DFT results

B segregant at the O-terminated Rh(111)/SiO<sub>2</sub>(0001) coincidence interface (SiO<sub>2</sub> as α-quartz), 1 solute per 0.81 nm², 13:4 surface unit cell match, twist angle 13.9°, SiO<sub>2</sub> strain -1.5% and -1.5% | RPBE (remark: not checked against measurements; an idealized interface, with no sites tried inside the SiO2) | segregation energy from an interstitial site in bulk Rh (negative if bound) (most stable site): -3.09 eV